Computed values

With AM05+SOC, we obtain for ordered TiGa<sub>0.5</sub>Al<sub>0.5</sub> [Fm-3m, No. 225] a mean density of states in a window of roughly ±0.2 eV centred on E<sub>F</sub> of 1.298 states/eV per atom.